DFT results

When the Σ65 (970)[001] symmetric tilt grain boundary in bcc W is calculated with r2SCAN meta-GGA (remark: not checked against measurements), the work of separation per unit area is 5.52 J/m^2.

When the metal-to-metal interface of fcc Cu(111) with an interfacial O dose of 45.2 × 10¹⁴ at/cm² (bottom layer named first, in-plane close-packed rows parallel, upper lead aligned with lower lead) is calculated with r2SCAN meta-GGA (remark: this method missed its lab check; an idealized interface; the parted faces rebuild; a lower structure may exist), the minimum work of separation is 0.93 J/m^2.

When the Σ17(410)[001] STGB in fcc Ir is calculated with RPBE (remark: not checked against measurements), the work of separation per unit area is 3.70 J/m^2.

When the Σ17(410)[001] STGB in fcc Rh is calculated with DFT (PBEsol) (remark: not checked against measurements), the work of separation per unit area is 4.20 J/m^2.

When asymmetric Σ3 (77-5)/(-1 -1 11) tilt boundary about [1-10] in face-centred cubic aluminum is calculated with RPBE (remark: not checked against measurements), the work of separation per unit area is 1.35 J/m^2.

We ran RPBE on the Σ27 (115)[1-10] symmetric tilt grain boundary in bcc Mo (remark: not checked against measurements) and found that its work of separation per unit area is 3.86 J/m^2.